Simulation summary

Calculations on the reaction Al* + 3 HCOOH(g) → Al vacancy holding 3 H + Al(HCOO)3(g) at a top Al atom (originally bonded to 3 O) on clean a-Al2O3 (1.11 nm² cell) with RPBE//r2SCAN+rVV10 (remark: r2SCAN+rVV10 missed its lab check on which materials etch; one patch of a glass that a learned potential made) yield an overall reaction energy per atom removed of -2.04 eV.
With RPBE//r2SCAN+rVV10, we obtain for the reaction Zr* + 4 F* + 4 HCl(g) → ZrCl4(g) + 4 HF(g) at the added Zr atom (originally bonded to 6 F) on β-ZrF4(100) with one extra ZrF4 unit (1.54 nm² cell) (remark: r2SCAN+rVV10 missed its lab check on which materials etch) an overall reaction energy per atom removed of 0.76 eV.
Calculations on the etch reaction AlF3(s) + 3 HI(g) → AlI3(g) + 3 HF(g) of AlF3(s) (R-3c) with r2SCAN+rVV10 yield an overall reaction energy per atom removed of 4.39 eV.
Calculations on the reaction Zr* + 4 F* + 3 HBr(g) → Zr vacancy + ZrFBr3(g) + 3 HF(g) at a top Zr atom (originally bonded to 6 F) on β-ZrF4(-111) (1.80 nm² cell) with RPBE//r2SCAN+rVV10 (remark: r2SCAN+rVV10 missed its lab check on which materials etch) yield an overall reaction energy per atom removed of 1.23 eV.
With r2SCAN+rVV10, we obtain for the reaction Hf* + 4 F* + 4 HCl(g) → Hf vacancy + HfCl4(g) + 4 HF(g) at a top Hf atom (originally bonded to 5 F and 1 O) on amorphous HfO2 with 6.7 F/nm² (1.19 nm² cell) (remark: this method missed its lab check on which materials etch; one patch of a glass that a learned potential made; the surface is metastable, as it has a lower form) an overall reaction energy per atom removed of 5.08 eV.
Calculations on the reaction Hf* + 4 F* + NH3(g) → HfF4(NH3)(g) at the added Hf atom (originally bonded to 6 F) on HfF4(100) with one added HfF4 unit (1.52 nm² cell) with r2SCAN+rVV10 (remark: not checked against measurements) yield an overall reaction energy per atom removed of 0.99 eV.